Simulation summary

Si3N4 on the polar faces of GaN, N vacancy (charge +1; 5.1 Å into the amorphous Si3N4 from the interface at the Ga face (0001) of GaN; nearest its centre are Si at 1.7 Å, Si at 2.1 Å and N at 2.7 Å) in a stack by PBEsol on HSE06 geometries (remark: atoms' shifts narrowly missed their lab check; one small model of the interface; includes a wider rearrangement of the stack; atoms move off their sites) → initial-state shift in the 1s binding energy of one nitrogen atom caused by the defect centered 3.3 Å away -0.03 eV, defect-induced initial-state Si 2p binding-energy shift for one atom 3.4 Å from the defect center (lower-valued of 2 site types at that distance) -0.22 eV, initial-state ΔBE(Si 2p) due to the defect (single atom, higher ΔBE of 2 site types 3.4 Å from defect center) 0.41 eV